{"compound": "otherwise bare Si(001)-(2×1)", "system": "reaction SiH2* → SiH* + H* (decomposition of an adsorbed fragment; the group's H moves to a surface Si atom that is two bonds from its site) bridging the two atoms of one dimer (Si and Si), 2.36 nm² surface cell", "method": "rev-vdW-DF2//r2SCAN+rVV10", "remark": "r2SCAN+rVV10 missed its lab check on barriers; the path was followed in a higher electronic state", "forward reaction barrier, E_a,fwd [eV]": 1.02, "reverse reaction barrier [eV]": 0.85}
{"compound": "low-density non-crystalline SiO2", "system": "reaction Si-O + HF → Si-F + H-O of one molecule with one Si-O bond, at the bond with the lowest TS energy found", "method": "rev-vdW-DF2 on r2SCAN+rVV10 geometries", "remark": "barely checked against measurements; the glass is a bond-switching model; probably about 0.2 eV too low, to judge by coupled cluster on molecules; the attacked bond doesn't fully break", "E_act with respect to the molecule's most favorable state next to the bond [eV]": 0.70}
{"compound": "otherwise H-covered Si(001)-2×1", "system": "reaction Cl* + H* → HCl(g) (recombinative desorption) at the two atoms of one dimer (Si-Cl and Ge-H), 2.36 nm² cell", "method": "HSE06-D3(BJ)//r2SCAN+rVV10", "remark": "r2SCAN+rVV10 missed its lab check on barriers; no saddle was found", "forward reaction barrier, E_a,fwd [eV]": 2.66}
{"compound": "amorphous Si3N4 with 4.3 NH2 and 4.3 NH per nm²", "system": "reaction [C5H8O2]H* + RuO4 → [C5H8O2]ORuO2(OH)* at a full inhibitor layer of pivalic acid (bound by tBuCOOH + NH2* → C5H9O2* + NH3; 3.4 per nm²), 1.16 nm² cell", "method": "rev-vdW-DF2//r2SCAN+rVV10", "remark": "not checked against measurements; an unconfirmed saddle; its edge-sharing tetrahedra may be unusually reactive; its electronic state is in doubt; one patch of a glass that a learned potential made; the slab has a lower form", "activation barrier relative to the adsorbed state [eV]": 1.26}
{"compound": "hydroxylated monoclinic HfO2(-111), with 2.3 terminal OH, 2.3 bridging OH and 2.3 H2O per nm²", "system": "reaction O-H* + SiMe3(NMe2) → O-SiMe3* + HNMe2 (first ligand exchange), 1.31 nm² cell", "method": "RPBE//r2SCAN+rVV10", "remark": "r2SCAN+rVV10 missed its lab check on barriers; a higher saddle may lie on the way; a lower path may exist", "activation energy E_a measured from the adsorbed state [eV]": 0.61, "relative energy of the TS (separated reactants = 0) [eV]": 1.10}
{"compound": "clean molybdenum (110) surface", "system": "reaction Ru(EtCp)2 → C14H17Ru* + H* (by C-H scission; Ru(EtCp)2 = bis(ethylcyclopentadienyl)ruthenium), 1.12 nm² supercell", "method": "rev-vdW-DF2//r2SCAN+rVV10", "remark": "r2SCAN+rVV10 missed its lab check on barriers; crowded by its periodic images; the adsorbed molecule has a nearly broken bond", "activation barrier relative to the adsorbed state [eV]": 0.32}
{"compound": "amorphous Al2O3 with 7.2 OH per nm²", "system": "reaction O-H* + Mo(NMe2)4 → O-Mo(NMe2)3* + HNMe2 (Mo(NMe2)4 = tetrakis(dimethylamido)molybdenum), 1.11 nm² cell", "method": "r2SCAN+rVV10", "remark": "this method missed its lab check on barriers; a lower path may exist; a lower, reacted state exists; a structure isn't fully relaxed; one patch of a glass that a learned potential made; the slab has a lower form", "activation barrier relative to the adsorbed state [eV]": 0.35}
{"compound": "Ge(111) surface covered with adsorbed hydrogen", "system": "reaction BCl3(g) + H* → BCl2* + HCl(g) (exchange with a surface group; the two bonds swap partners) at a surface Ge atom, 1.25 nm² surface cell", "method": "r2SCAN+rVV10", "remark": "not checked against measurements", "E_a from the adsorbed state [eV]": 1.33, "saddle-point energy relative to the separated reactants [eV]": 1.13, "reverse activation energy from the adsorbed products [eV]": 0.74, "overall energy barrier including desorption (largest rise from any state to a later one) [eV]": 1.33}